DFT results

* silicon, defect pair of an interstitial H atom and C on a lattice site, charge 0, spin 1/2, about C3v symmetry, nucleus: C with 1 H at 1.12 Å and 3 Si at 1.97 Å, part of the defect, 3.26 Å from the atom with the most spin: r2SCAN on HSE06 geometries integrated spin magnetization in the atom's Voronoi volume 0.065 electrons